DFT results

| Crystal | Symmetry | Method | Shear modulus [GPa] | Young's modulus [GPa] | Poisson ratio | Density [g/cm³] | Hydrostatic bulk modulus [GPa] | Universal anisotropy index |
|---|---|---|---|---|---|---|---|---|
| Ba2AgP2 | C2/m | r²SCAN+rVV10 | 29.0 | 73.4 | 0.27 | 5.36 | 52.2 | 0.41 |
| LiCu2O2 | Pnma | DFT-r2SCAN | 47.8 | 124 | 0.30 | 5.51 | 99.8 | 0.73 |